| Crystal | Symmetry | System | Method | Remark | Result |
|---|---|---|---|---|---|
| amorphous indium gallium zinc oxide with an atomic ratio of In:Ga:Zn = 1:1:4 | - | O atom (bonded to 1 In and 3 Zn at 1.97 to 2.10 Å), pristine, quenched model 3 | r²SCAN with semicore states | such values missed their lab check; a learned potential made the glass | quadrupole coupling C_Q of ¹⁷O -2.95 MHz |
| atomic Mo adsorbed on Mo(110) precovered with 10.7 F per nm² | - | 1.12 nm² cell | rev-vdW-DF2 | this method missed its lab check on clean surfaces; the layer rearranges into a higher form than its reference, and a lower one may exist; the layer has a lower arrangement that the search missed | formation energy (against Mo(s)) 1.57 eV; change in adsorption energy from the clean surface (positive if weaker) 0.45 eV |
| AlCl adlayer on the Al/Ni-terminated NiAl(110) surface | - | 0.94 nm² surface supercell | rev-vdW-DF2 | not checked against measurements | mean adsorption energy per adsorbate (negative if bound) (1.1 per nm²) -2.33 eV; mean adsorption energy per adsorbate (negative if bound) (6.4 per nm²) -2.45 eV; mean adsorption energy per adsorbate (negative if bound) (7.5 per nm²) -2.46 eV; mean adsorption energy per adsorbate (negative if bound) (8.5 per nm²) -2.40 eV; mean adsorption energy per adsorbate (negative if bound) (9.6 per nm²) -2.27 eV; mean adsorption energy per adsorbate (negative if bound) (10.7 per nm²) -2.04 eV |
| Ru-for-Pd substitution in suspended single-layer penta-PdSe2 | - | - | HSE06 hybrid DFT | such values missed their lab check | transition level above valence band (+1/0) -0.19 eV; transition level below conduction band (+1/0) 2.40 eV; transition level relative to the vacuum level (+1/0) -6.17 eV; transition level above valence band (0/-1) 1.68 eV; transition level below conduction band (0/-1) 0.53 eV; transition level relative to the vacuum level (0/-1) -4.29 eV |
| bimolecular gas-phase abstraction step SiH3 + MoI4 → SiH3I + MoI3 | - | - | ωB97X-D3(BJ) | - | reaction entropy at 298 K and 1 bar 19.2 J/(mol K); zero-point contribution to the reaction enthalpy 8.8 kJ/mol |
| the fifth intermediate in the aqueous cleavage of the Si-N bond of Si(NH2)2F-NHSiH3 (a cluster model of silicon nitride) by H2SO4 | - | 3 further explicit waters, etchant at 1 mol/L, its parts already together, associative path; at this point: adduct | B3LYP-D4/C-PCM | - | Si-N distance (bond to the leaving group) 1.760 Å |
| boron-doped wurtzite Al0.67Sc0.33N (8.33% of cation sites) | - | film orientation (0001), -1% biaxial strain, single quasi-random Al28Sc16B4N48 supercell, mono-domain | r²SCAN+rVV10 | - | clamped-ion piezoelectric constant e33 -0.51 C/m²; internal-strain part of the piezoelectric constant e33 2.28 C/m²; clamped-ion elastic constant C33 385 GPa |
| gas-phase HCl activation by MoI4 through oxidative addition to yield MoHClI4 | - | - | ωB97X-D3(BJ) | - | reaction entropy at 298 K and 1 bar -134.3 J/(mol K); zero-point contribution to the reaction enthalpy 7.2 kJ/mol |
| an isolated pair of neutral Be and Pb atoms | - | lowest electronic state found, classical scattering by the repulsive part of the potential, by centre-of-mass energy | scalar-relativistic Hartree-Fock | not checked against measurements | momentum-transfer cross section (at 100 eV) 2.79 Å²; momentum-transfer cross section (at 300 eV) 1.54 Å²; momentum-transfer cross section (at 1000 eV) 0.700 Å²; momentum-transfer cross section (at 3000 eV) 0.304 Å² |
| amorphous InGaZnO4 (cooled at 3 K/ps) | - | O atom (bonded to 2 In and 2 Ga; 2.11 Å from the defect) at an O vacancy holding two H (charge 0; as two H on metals; the missing O was bonded to 3 Ga; nearest metals Ga at 1.6 Å, Ga at 2.1 Å, Ga at 2.8 Å, Ga at 2.9 Å and Zn at 3.3 Å) | LAK on r²SCAN geometries | such values missed their lab check; a learned potential made the glass; includes a lasting rearrangement of the glass | quadrupole coupling C_Q of ¹⁷O -2.14 MHz |
| free-standing (01-11) film of 3 cation layers cut from hexagonal (P-3m1) La2O3 | - | Miller indices referred to a 3.9 × 3.9 × 6.1 Å cell, clean surface | r²SCAN+rVV10 | not checked against measurements | surface stress along the cell's 3.93 Å edge (positive if tensile) 2.09 N/m; surface stress perpendicular to the cell's 3.93 Å edge (positive if tensile) 1.22 N/m; magnitude of the shear surface stress along the cell's 3.93 Å edge 0.00 N/m |
| RhAl | Pm-3m | free-standing 3.13 nm thick (100) film, 21 atomic layers, both faces Al-terminated | PBEsol on rescaled r²SCAN geometries | - | largest atomic magnetic moment 0.12 μB; lowest atomic magnetic moment (negative if opposed to the largest) -0.12 μB; net sum of the atomic magnetic moments (per 21-atom cell) 0.00 μB |
| atomic H adsorbed on bare tetragonal W2N(001), of the β-Mo2N type | - | 0.68 adsorbates per nm² | RPBE | the surface is metastable, as it has a lower form | shortest bond from adsorbate H to surface W 1.75 Å |
| HfZrO4 | P-1 | W on Hf's site, an ordered alloy, with the pure elements as reservoirs | r²SCAN with HSE06 band edges | not checked against measurements | formation energy with Fermi level in mid gap 5.08 eV; most stable charge with Fermi level in mid gap 2 e |
| the gas-phase dissociation AlH3(C2H4)⁻ → AlH2(C2H4)⁻ + H | - | - | ωB97M-V//ωB97X-D3(BJ) | not checked against measurements | dissociation energy at 0 K 2.11 eV |
| wurtzite BeO | P63mc, #186 | indium dopant on a beryllium site, charge state +1 | HSE06 hybrid DFT | from a small supercell, whose images affect the defect strongly | on-site force constant of In (softest direction) 28.8 eV/Å²; on-site force constant of In (intermediate direction) 31.0 eV/Å²; on-site force constant of In (stiffest direction) 31.0 eV/Å² |